{"compound": "Rh2AuGe", "space_group": "Fm-3m", "system": "on the lattice of Rh2CuGe", "method": "SevenNet-0 (machine-learned potential)", "bulk modulus B [GPa]": 363}
{"compound": "Al3NbO7", "space_group": "Pnma", "method": "DFT-r2SCAN", "remark": "doubtful: the cell is unstable against strain in DFT", "bulk modulus B [GPa]": 59}
{"compound": "ordered LiBr0.5I0.5", "space_group": "P4/mmm", "method": "DFT (LDA)", "bulk modulus B [GPa]": 29}
{"compound": "PtTlSe", "space_group": "C2/m", "method": "PET-OMat-S (machine-learned potential)", "bulk modulus B [GPa]": 18}
{"compound": "NbVIr10", "space_group": "C2/m", "system": "on the lattice of ZrNbIr10", "method": "DFT-PBEsol", "bulk modulus B [GPa]": 296}
{"compound": "V2Ta5", "space_group": "I4/mmm", "method": "MACE-MPA-0 (machine-learned potential)", "bulk modulus B [GPa]": 194}
{"compound": "LaCu2Ga2", "space_group": "P4/nmm", "system": "on the lattice of LaIr2Ga2", "method": "DFT-r2SCAN", "bulk modulus B [GPa]": 80}
{"compound": "TiTaSi", "space_group": "I4/mmm", "method": "PET-OMAD-S (machine-learned potential)", "bulk modulus B [GPa]": 154}